First-principles data

Within r2SCAN on r2SCAN+rVV10 geometries, a Mo atom (in MoO2; bonded to 2 O, and to 3 O of the surface) of the adsorbed product of the step O-H* + O-MoO2Cl* → (O)2MoO2* + HCl (earlier: MoO2Cl2 binds at O-H and loses Cl as HCl) on hydroxylated (001) face of monoclinic-phase HfO2 bearing 7.6 bridging OH groups per square nanometer (coverage 0.95 per nm²) (remark: the product may have lower forms; less sure, as electrons probably drifted into a level that the hole pulls down) is found to have a final-state partial charge on Mo from Bader analysis, including the charge of the core hole of 2.40 e and an adsorbate Bader electron gain in the core-hole state (overstates charge transfer) of 0.76. A surface Mo atom (bonded to 2 H and 10 Mo, and to 2 C of the adsorbate; level with the adsorbate-free surface's top heavy atom) beside reacted SiH3(NEt2) (split into C4H11NSi (on Mo) and 2 × H (on Mo)) on pristine Mo(110) (coverage 0.89 per nm²) was studied in r2SCAN on r2SCAN+rVV10 geometries (remark: other products may be lower), where its net Bader charge of the molybdenum atom in the ground state equals 0.31 e and its final-state partial charge on Mo from Bader analysis, including the charge of the core hole equals -0.13 e.